Within PBEsol ΔSCF on r2SCAN+rVV10 geometries, a surface Pd atom (bonded to H and 9 Pd, and to 2 B of the adsorbate; 0.1 Å above the adsorbate-free surface's top heavy atom) beside reacted B2H6 (split into B2H5 (on Pd) and H (on Pd)) on clean (111) surface of palladium (surface coverage 0.95 nm⁻²) (remark: its lab check passed, but had no case like this; other products may be lower) is found to have a Pd 3d5/2 binding energy (referenced to the Fermi level, calibrated to one measured line) of 336.05 eV and an E<sub>B</sub>(Pd 3d5/2) − E<sub>B</sub>(substrate Pd 3d5/2) of 0.96 eV.